When AlN2O6F (C2/c, #15) is calculated with r²SCAN+rVV10, the computed VBM–CBM gap is 4.21 eV.

When BaZr(BO3)2 (P21/m) is calculated with HSE, the computed VBM–CBM gap is 5.10 eV.

When Ni3Cd4Mg14O21 (C2/m, #12) is calculated with r²SCAN+U, the computed VBM–CBM gap is 2.31 eV.

We ran r²SCAN+rVV10 on beryllium phosphide (Pn-3m, #224) and found that its computed VBM–CBM gap is 0.46 eV.

When Al8Fe4Nb (I4/mmm, #139) is calculated with r²SCAN, the computed VBM–CBM gap is 0.00 eV.

When TiSrO (P-1, #2) (ISPIN = 1) is calculated with r²SCAN, the computed VBM–CBM gap is 0.00 eV.

We ran HSEsol on BaSb2Te4 (Pnma, #62) (ISPIN = 1) and found that its computed VBM–CBM gap is 0.53 eV.

When BeB4O8H2 (P2_1, #4) is calculated with HSE, the computed VBM–CBM gap is 9.41 eV.